{"compound": "In4PAsSb2", "space_group": "Pmm2", "method": "DFT-PBEsol", "remark": "without LO-TO splitting", "highest-frequency Γ mode without LO–TO splitting [cm⁻¹]": 279}